First-principles data

Calculations on a neutral Al vacancy (V_{Al}) (site 4 of 4) in monoclinic Ga₄Al₄As₇Sb (No. 8) (32 atoms per supercell) with r2SCAN yield an average outward displacement of the defect's nearest neighbors of -0.082 Å and a largest atomic shift in the host crystal of 0.122 Å. Calculations on a neutral Hf vacancy (V_{Hf}) (18-fold site) in hexagonal Hf₂Co₁₂Si₇ (No. 174) (42 atoms per supercell) with r2SCAN (remark: doubtful: the cells may be in different spin or electronic states, so their differences needn't come from the stated change) yield an average outward displacement of the defect's nearest neighbors of -0.014 Å and a largest atomic shift in the host crystal of 0.141 Å. With r2SCAN, we obtain for a neutral Ge vacancy (V_{Ge}) in tetragonal LaNiGe (No. 129) (24 atoms per supercell) an average outward displacement of the defect's nearest neighbors of 0.544 Å and a largest atomic shift in the host crystal of 0.550 Å. With r2SCAN+D3(BJ), we obtain for a neutral S vacancy (V_{S}) (next to 1 Ta and 2 Zr) in monoclinic TaZrS₄ (No. 10) (24 atoms per supercell) an average outward displacement of the defect's nearest neighbors of 0.330 Å and a largest atomic shift in the host crystal of 0.449 Å. With r2SCAN, we obtain for neutral Sb on the P site (Sb_{P}) (site 3 of 4) in monoclinic Ga₃Al₃P₄Sb₂ (No. 8) (36 atoms per supercell) an average outward displacement of the defect's nearest neighbors of 0.194 Å and a largest atomic shift in the host crystal of 0.214 Å. Calculations on a neutral Ni vacancy (V_{Ni}) in rhombohedral Y₂IrNi₃ (No. 166) (24 atoms per supercell) with r2SCAN yield an average outward displacement of the defect's nearest neighbors of 0.039 Å and a largest atomic shift in the host crystal of 0.076 Å. With r2SCAN, we obtain for a neutral Al vacancy (V_{Al}) (site 2 of 5) in monoclinic Sc₂InAl₅N₈ (No. 6) (32 atoms per supercell) an average outward displacement of the defect's nearest neighbors of 0.225 Å and a largest atomic shift in the host crystal of 0.251 Å. Calculations on neutral Nb on the Al site (Nb_{Al}) (site 2 of 4) in rhombohedral Hf₃NbAl₈ (No. 160) (48 atoms per supercell) with r2SCAN yield an average outward displacement of the defect's nearest neighbors of 0.002 Å and a largest atomic shift in the host crystal of 0.039 Å.